Cs4RbCuO2S [P4/mmm] was studied in DFT-PBEsol, where its formation energy per atom equals -1.04 eV/atom.

TaV2 Laves phase [Fd-3m, no. 227] (-2% uniaxial strain along [110]) was studied in mBEEF, where its calculated E_gap equals 0.00 eV. As measured, unstrained TaV2 (C-15, Fd-3m) has a band gap of 0 eV (a metal, no gap).

Within DFT (LDA), ordered In0.25Al0.75P0.75Sb0.25 [P3m1, no. 156] (remark: doubtful: the gap is so narrow that the bands may be inverted) is found to have a CBM effective mass of 0.17 m0.

CaMgTl2BrCl5 [P1] was studied in DFT-PBEsol (remark: doubtful: the cells may differ in a second way, such as a distortion that only some of them made, so their differences needn't come from the stated change), where its V/N equals 26.6 Å³ per atom.

SiAsS [P-1] (+1.2% uniaxial strain along [100]) was studied in rev-vdW-DF2 (remark: doubtful: it relaxed to a cell whose proportions differ from the given one's by over 8%), where its V/N equals 23.2 Å³ per atom.

F7 Sr1 Ta1 [P21/m, no. 11] was studied in SevenNet-0+D3(BJ) (machine-learned potential), where its formation energy per atom equals -3.50 eV/atom.

Within PET-OMAD-S (machine-learned potential), Mg1 Pd6 W1 [P4/mmm, no. 123] is found to have a V/N of 14.7 Å³ per atom.

S2 Sb2 Te1 [R-3m, no. 166] was studied in TASK, where its CBM effective mass equals 0.19 m0.

Al2 Ir6 Zn3 Zr1 [Immm, no. 71] (-1.5% biaxial strain in the (100) plane) was studied in PET-OMat-S (machine-learned potential), where its softest optical mode frequency at q = 0 (negative if unstable) equals 73.66 cm-1.

ordered Mg1.75Zn0.25Sn [P-43m, no. 215] was studied in DFT-PBEsol, where its VRH Poisson's ratio equals 0.286, its longitudinal sound speed in the polycrystalline material equals 4.345 km s⁻¹, its vt (polycrystal) equals 2.379 km s⁻¹ and its ΘD (elastic) equals 270.1 K.

Within DFT (r2SCAN), Hf1 In1 Ir2 [I4/mmm, no. 139] is found to have a density of electronic states g(E) within roughly 0.2 eV on either side of the Fermi level of 0.211 states/eV per atom, an avg. Fermi velocity vF of 9.318 10⁵ m/s, an unscreened plasma energy averaged over polarisation directions of 5.402 eV, a ħω_p,ab of 2.404 eV, an ωp ∥ c of 8.716 eV and an orientationally averaged ρλ figure of merit of 16.01 10⁻¹⁶ Ω m².

Within TM, Ba2 Pt2 Zn1 [Immm, no. 71] is found to have a density of electronic states g(E) within roughly 0.2 eV on either side of the Fermi level of 0.615 states/eV per atom.